First-principles data

- amorphous InGaZnO4 of low density (5.53 g/cm³), In atom (bonded to 5 O at 2.07 to 2.27 Å), defect-free, quenched sample 8: HSE06 on r2SCAN geometries (remark: such values missed their lab check, which had only other elements; a learned potential made the glass) quadrupole coupling C_Q of ¹¹⁵In 179 MHz